DFT results

Q: What does r²SCAN give for tetragonal CuMg3O4 in I4/mmm, tetragonal (remark: the magnetic order is undecided)?
A: The net magnetization is 0.1 μB/atom.

Q: What does r²SCAN give for orthorhombic CaMg4Zn2 in Cmmm, orthorhombic?
A: The net magnetization is 0.0 μB/atom.

Task: estimate the r²SCAN result for γ-brass Cu9Al4.
Answer: net magnetization 0.0 μB/atom

Q: What does r²SCAN give for Ba2Ge3 in Cmcm?
A: The net magnetization is 0.0 μB/atom.